Computed values

PET-OMat-S (machine-learned potential) run on LuGe (lutetium monogermanide) (P2_1/m) finished: mean atomic volume = 21.5 Å³/atom